r2SCAN+rVV10 run on glassy Zr2Al2O7, reaction Zr-O + HBr → Zr-Br + H-O of one molecule with one Zr-O bond, reaction product at a typical 2.11 Å bond, attacked Zr 7-fold coordinated by O, leaving O bound to 1 Al and 2 Zr at 107° and 115° to the bond (remark: a learned potential made the glass; other bonds change too; the molecule falls apart with no barrier; the attacked bond doesn't fully break) finished: q_Bader(attacked Zr) = 2.60 e, Bader charge on the leaving O atom = -1.50 e, QTAIM charge of the molecule's Br atom = -0.65 e, Bader effective charge of the H atom that undergoes transfer = 0.64 e